Q: What does GGA-PBEsol give for BaAgSi₂P₃ [P2₁/m, no. 11]?
A: The transverse acoustic velocity vT in polycrystalline form is 2.351 km s⁻¹ and the θD from elastic constants is 277.5 K.

Task: estimate the GGA-PBEsol result for Sr₅MgS₆ [C2/m, no. 12].
Answer: transverse acoustic velocity vT in polycrystalline form 3.074 km s⁻¹ and θD from elastic constants 346.8 K

Q: What does LDA give for BaPbMo₂O₆ [Fm3̄m, no. 225]?
A: The transverse acoustic velocity vT in polycrystalline form is 3.151 km s⁻¹ and the θD from elastic constants is 454.5 K.

Task: estimate the SevenNet-0 (machine-learned potential) result for LaY3In4O12 [Pm].
Answer: transverse acoustic velocity vT in polycrystalline form 2.818 km s⁻¹ and θD from elastic constants 393.6 K

Task: estimate the GGA-PBEsol result for BiSbNb2O8 [P-1].
Answer: transverse acoustic velocity vT in polycrystalline form 2.630 km s⁻¹ and θD from elastic constants 364.8 K

Task: estimate the GGA-PBEsol result for Cu₂CdSnS₂TeSe [P1, no. 1].
Answer: transverse acoustic velocity vT in polycrystalline form 2.008 km s⁻¹ and θD from elastic constants 234.5 K

Task: estimate the GGA-PBEsol result for RuW3O8 [Immm].
Answer: transverse acoustic velocity vT in polycrystalline form 3.508 km s⁻¹ and θD from elastic constants 527.3 K

Task: estimate the Stillinger-Weber (force field) result for CdHg3Te3Se [Cm].
Answer: transverse acoustic velocity vT in polycrystalline form 1.492 km s⁻¹ and θD from elastic constants 156.5 K

Q: What does MACE-MPA-0 (machine-learned potential) give for Cd₃HgZn₂Se₆ [P1, no. 1]?
A: The transverse acoustic velocity vT in polycrystalline form is 1.673 km s⁻¹ and the θD from elastic constants is 184.1 K.

Q: What does GGA-PBEsol give for LiCu₂VSeS₃ [Cm, no. 8]?
A: The transverse acoustic velocity vT in polycrystalline form is 1.959 km s⁻¹ and the θD from elastic constants is 234.9 K.

Task: estimate the MACE-MPA-0 (machine-learned potential) result for Hf3TiMo2Pt2 [I4mm].
Answer: transverse acoustic velocity vT in polycrystalline form 2.024 km s⁻¹ and θD from elastic constants 260.2 K

Q: What does GGA-PBEsol give for BaAuSi₂P₃ [P2₁/m, no. 11]?
A: The transverse acoustic velocity vT in polycrystalline form is 2.102 km s⁻¹ and the θD from elastic constants is 246.8 K.

Task: estimate the r²SCAN result for Zn₂Sb₂O₇ [C2/m, no. 12].
Answer: transverse acoustic velocity vT in polycrystalline form 2.241 km s⁻¹ and θD from elastic constants 309.8 K

Q: What does GGA-PBEsol give for Mg₂Hg₄Se₅S [Cm, no. 8]?
A: The transverse acoustic velocity vT in polycrystalline form is 1.477 km s⁻¹ and the θD from elastic constants is 164.8 K.

Q: What does HSE give for Ru4Ni3PdP4 [P-43m]?
A: The transverse acoustic velocity vT in polycrystalline form is 3.435 km s⁻¹ and the θD from elastic constants is 487.8 K.

Task: estimate the GGA-PBEsol result for Ba4SSe3 [Cmmm].
Answer: transverse acoustic velocity vT in polycrystalline form 2.178 km s⁻¹ and θD from elastic constants 222.0 K